First-principles data

[r2SCAN+U] NiGa(BO3)2 (space group P-1): electric field gradient (EFG) V_zz at nickel nuclei = -5.88 ×10²¹ V/m², (V_xx − V_yy)/V_zz at the Ni site = 0.06, Ni quadrupolar coupling magnitude = 23.0 MHz, maximum nickel nuclear quadrupole resonance (NQR) frequency = 11.5 MHz, electric field gradient (EFG) V_zz at gallium nuclei = -6.34 ×10²¹ V/m², (V_xx − V_yy)/V_zz at the Ga site = 0.25
[r²SCAN] TbPd2Si2 (space group I4/mmm): electric field gradient (EFG) V_zz at palladium nuclei = 1.12 ×10²¹ V/m², (V_xx − V_yy)/V_zz at the Pd site = 0.00, Pd quadrupolar coupling magnitude = 17.9 MHz, maximum palladium nuclear quadrupole resonance (NQR) frequency = 5.38 MHz, electric field gradient (EFG) V_zz at silicon nuclei = 0.73 ×10²¹ V/m², (V_xx − V_yy)/V_zz at the Si site = 0.00
[r²SCAN] TbCr2Si2 (space group I4/mmm): electric field gradient (EFG) V_zz at chromium nuclei = 1.94 ×10²¹ V/m², (V_xx − V_yy)/V_zz at the Cr site = 0.00, Cr quadrupolar coupling magnitude = 7.02 MHz, maximum chromium nuclear quadrupole resonance (NQR) frequency = 3.51 MHz, electric field gradient (EFG) V_zz at silicon nuclei = 1.94 ×10²¹ V/m², (V_xx − V_yy)/V_zz at the Si site = 0.00
[r2SCAN+rVV10] La3N2 (space group P-3m1): electric field gradient (EFG) V_zz at nitrogen nuclei = 0.40 ×10²¹ V/m², (V_xx − V_yy)/V_zz at the N site = 0.00, N quadrupolar coupling magnitude = 0.199 MHz, maximum nitrogen nuclear quadrupole resonance (NQR) frequency = 0.149 MHz
[r2SCAN+U] Mn7SbO8(AsO4) (space group Imma): electric field gradient (EFG) V_zz at antimony nuclei = -2.24 ×10²¹ V/m², (V_xx − V_yy)/V_zz at the Sb site = 0.70, Sb quadrupolar coupling magnitude = 29.4 MHz, maximum antimony nuclear quadrupole resonance (NQR) frequency = 8.18 MHz, electric field gradient (EFG) V_zz at arsenic nuclei = 1.50 ×10²¹ V/m², (V_xx − V_yy)/V_zz at the As site = 0.29
[r²SCAN] Pd5SnP (space group P4/mmm): electric field gradient (EFG) V_zz at tin nuclei = 2.86 ×10²¹ V/m², (V_xx − V_yy)/V_zz at the Sn site = 0.00, electric field gradient (EFG) V_zz at phosphorus nuclei = 0.67 ×10²¹ V/m², (V_xx − V_yy)/V_zz at the P site = 0.00
[r²SCAN] EuAl4 (space group I4/mmm): electric field gradient (EFG) V_zz at europium nuclei = 3.77 ×10²¹ V/m², (V_xx − V_yy)/V_zz at the Eu site = 0.00, Eu quadrupolar coupling magnitude = 82.3 MHz, maximum europium nuclear quadrupole resonance (NQR) frequency = 24.7 MHz
[r2SCAN+rVV10] K2NaScCl6 (space group P2_1/c): electric field gradient (EFG) V_zz at potassium nuclei = -0.68 ×10²¹ V/m², (V_xx − V_yy)/V_zz at the K site = 0.31, K quadrupolar coupling magnitude = 0.993 MHz, maximum potassium nuclear quadrupole resonance (NQR) frequency = 0.504 MHz, electric field gradient (EFG) V_zz at sodium nuclei = -0.134 ×10²¹ V/m², (V_xx − V_yy)/V_zz at the Na site = 0.88
[r2SCAN+rVV10] C16H12FeN8 (space group C2/c): electric field gradient (EFG) V_zz at iron nuclei = -2.18 ×10²¹ V/m², (V_xx − V_yy)/V_zz at the Fe site = 0.31
[r2SCAN+rVV10] Ba3Y3ScSe8 (space group R-3m): electric field gradient (EFG) V_zz at barium nuclei = -8.52 ×10²¹ V/m², (V_xx − V_yy)/V_zz at the Ba site = 0.23, Ba quadrupolar coupling magnitude = 48.6 MHz, maximum barium nuclear quadrupole resonance (NQR) frequency = 24.5 MHz, electric field gradient (EFG) V_zz at yttrium nuclei = -1.11 ×10²¹ V/m², (V_xx − V_yy)/V_zz at the Y site = 0.75
[r²SCAN] YWC2 (space group Pnma): electric field gradient (EFG) V_zz at yttrium nuclei = -1.84 ×10²¹ V/m², (V_xx − V_yy)/V_zz at the Y site = 0.24, electric field gradient (EFG) V_zz at tungsten nuclei = 19.1 ×10²¹ V/m², (V_xx − V_yy)/V_zz at the W site = 0.53
[r²SCAN] BaBe2AsP (space group I4mm): electric field gradient (EFG) V_zz at barium nuclei = -6.01 ×10²¹ V/m², (V_xx − V_yy)/V_zz at the Ba site = 0.00, Ba quadrupolar coupling magnitude = 34.3 MHz, maximum barium nuclear quadrupole resonance (NQR) frequency = 17.1 MHz, electric field gradient (EFG) V_zz at beryllium nuclei = -0.019 ×10²¹ V/m², (V_xx − V_yy)/V_zz at the Be site = 0.65